First-principles data

- SiO₂(101) (α-cristobalite, 4.9 single silanols/nm²), band of the bend of OH bonded to Hf and Si (one mode per cell) at the reacting site before the step O-HfCl3* + H2 → O-HfHCl2* + HCl (earlier: HfCl4 binds at O-H and loses Cl as HCl), simulation cell of 1.6 nm²: DFT (PBEsol) (remark: not checked against measurements) infrared intensity (per cell, field normal to the surface) 100 km/mol